Simulation summary

r2SCAN with a full core hole predicts that an O atom (of a hydroxyl; neighbours In at 2.16 Å (which has 5 O), In at 2.33 Å (5 O), In at 2.34 Å (6 O); H at 0.967 Å; 0.97 Å from the defect) at interstitial H (charge +1; as a hydroxyl; nearest metals In at 2.7 Å, In at 2.7 Å, In at 2.7 Å, In at 2.8 Å and In at 2.9 Å) in a-In2O3 (remark: such values missed their lab check; a learned potential made the glass) has a change in oxygen K-edge X-ray absorption onset energy from that of the same atom without the defect of 2.52 eV and a shift in the center of gravity of the O K-edge absorption relative to the same atom without the defect of 0.91 eV.

TASK predicts that an As vacancy close to the interface between Al2O3 and the cation-terminated (001) surface of In0.5Ga0.5As (interface 2: lower cation-terminated In0.5Ga0.5As(001) against Al2O3, depth in In0.5Ga0.5As: 1.9 Å, nearest neighbors of site: 2 Ga + 2 In) (remark: one site in one model; one charge is only metastable; includes a wider rearrangement of the stack; the same calculation in HSE06 missed its lab check) has an Et − Ev (-1/-2), In0.5Ga0.5As of 1.54 eV.

transition-state theory on ωB97M-V//PBE0-D3(BJ) predicts that the gas-phase reaction HfCl3(O2CH) → HfHCl3 + CO2 (remark: not checked against measurements) has a log10 k_uni (s⁻¹) in the high-pressure limit at 200 °C of -6.7, a log10 k_uni (s⁻¹) in the high-pressure limit at 300 °C of -3.2 and a log10 k_uni (s⁻¹) in the high-pressure limit at 400 °C of -0.7.

r²SCAN predicts that an O vacancy filled by one H in amorphous In-Ga-Zn oxide, In:Ga:Zn atomic ratio 10:1:1 (q = -1, d(H–In) = 1.86 Å, 1.94 Å, d_min(H···O) = 2.80 Å) (remark: a learned potential made the glass; this method's wavenumbers just missed their lab check) has an ω_max of H (harmonic) of 1523 cm^-1 and a q_Bader(H) of -0.47 e.

ωB97M-V//PBE0-D3(BJ) gives the gas-phase reaction Al(N(CH3)2)2I → AlH(N(CH3)2)I + CH3NCH2 (remark: this method missed its lab check on main-group barriers) an enthalpy barrier at 298 K for one step of 174.0 kJ mol⁻¹.

r2SCAN-D4//ωB97X-D3(BJ) predicts that dissociative electron attachment to gas-phase CdI yielding I⁻ and Cd (remark: not checked against measurements) has a thermodynamic energy threshold E_thr at 0 K of -1.80 eV.

LDA on PBEsol geometries predicts that hydrogen atoms randomly occupying carbon lattice sites in WC [P-6m2] (concentration 6% on the carbon sublattice, 2.9 per 100 sites overall) has a g(EF), electronic density of states per atom at the Fermi level of 0.25 states/(eV atom).

r2SCAN+rVV10 predicts that 4-layer MoS2 with AbA BcB CaC AbA stacking (bottom-up stacking notation, uppercase anions) (remark: not checked against measurements) has a calculated VBM–CBM gap of 1.1 eV.